Calculated properties

Within WC, hexagonal Ag2 Li3 Lu3 Zn1 [P6̄, hexagonal] (remark: doubtful: it includes the strain energy of another functional's geometry) is found to have an energy of mixing from LiLuZn and LiLuAg in the P-62m structure of 4.041 meV/atom.